DFT results

At the DFT-PBEsol level, K at the fcc Au Σ7 (321)[1̄11] symmetric tilt GB (Γ = 1/0.95 atoms/nm²) (remark: the same calculation in r2SCAN missed its lab check) shows a segregation energy at the most stable site, relative to a substitutional site in bulk Au (negative = favorable segregation) of -0.97 eV.